First-principles data

[transition-state theory on r2SCAN+rVV10] amorphous SiO2, one HF molecule (remark: not checked against measurements; a learned potential made the glass; may hold only below about 10^4 Pa; uncertain by an order of magnitude or more; a real film may be far more permeable; in some cells a lower path may be missing, or one of the path's saddles is unconfirmed, so the barrier may be too low): log₁₀[P/(mol m⁻¹ s⁻¹ Pa⁻¹)] for the dilute gas at 25 °C, 5-cell median = -15.4